- BaNH (Cmcm): r2SCAN+SOC r2SCAN E<sub>g</sub> w/ SOC 1.67 eV
- Fr<sub>2</sub>Pt<sub>3</sub>Te<sub>4</sub> (Fmmm): r2SCAN+SOC r2SCAN E<sub>g</sub> w/ SOC 1.18 eV
- C<sub>14</sub>H<sub>14</sub>Cl<sub>2</sub>N<sub>2</sub>O<sub>4</sub> (P-1): r2SCAN+SOC r2SCAN E<sub>g</sub> w/ SOC 4.11 eV
- Zn<sub>7</sub>(SO<sub>4</sub>)<sub>2</sub>(OH)<sub>10</sub> (P-1): r2SCAN+SOC r2SCAN E<sub>g</sub> w/ SOC 3.69 eV
- Cs4Li2BiSb (P-6m2): r2SCAN+SOC r2SCAN E<sub>g</sub> w/ SOC 0.50 eV
- ordered Ba<sub>0.2</sub>Sr<sub>0.8</sub>S (Immm): r2SCAN+SOC r2SCAN E<sub>g</sub> w/ SOC 2.74 eV
- CsKSiSeS2 (C2/m): r2SCAN+SOC r2SCAN E<sub>g</sub> w/ SOC 2.90 eV
- Tl<sub>2</sub>TiS<sub>3</sub> (P2<sub>1</sub>/m): r2SCAN+SOC r2SCAN E<sub>g</sub> w/ SOC 0.49 eV
- monoclinic Zn<sub>3</sub>(BO<sub>3</sub>)<sub>2</sub>: r2SCAN+SOC r2SCAN E<sub>g</sub> w/ SOC 3.42 eV
- Cs<sub>2</sub>YCuBr<sub>6</sub> (Fm-3m): r2SCAN+SOC r2SCAN E<sub>g</sub> w/ SOC 2.65 eV
- K<sub>2</sub>UAs<sub>2</sub>O<sub>9</sub> (Pmmn): r2SCAN+SOC r2SCAN E<sub>g</sub> w/ SOC 2.56 eV
- C<sub>17</sub>H<sub>13</sub>F<sub>3</sub>O<sub>2</sub>S (P-1): r2SCAN+SOC r2SCAN E<sub>g</sub> w/ SOC 2.75 eV
- In<sub>2</sub>GeI<sub>8</sub> (C2/m): r2SCAN+SOC r2SCAN E<sub>g</sub> w/ SOC 1.77 eV
- C<sub>6</sub>H<sub>5</sub>O<sub>7</sub>PSSn<sub>2</sub> (P-1): r2SCAN+SOC r2SCAN E<sub>g</sub> w/ SOC 3.47 eV
- AlTe (R3m): r2SCAN+SOC r2SCAN E<sub>g</sub> w/ SOC 1.10 eV
- Tl<sub>2</sub>AgAlF<sub>6</sub> (Fm-3m): r2SCAN+SOC r2SCAN E<sub>g</sub> w/ SOC 3.30 eV